First-principles data

WAl12 in Im-3, Sb substituting for W, 1 in 4; HSE; density of states within about 0.4 eV of the Fermi level: 0.267 states/eV per atom
NaLi2Sb in Fm-3m, (110) surface, 16.7 Å film; HSE; calculated smallest direct gap: 1.349 eV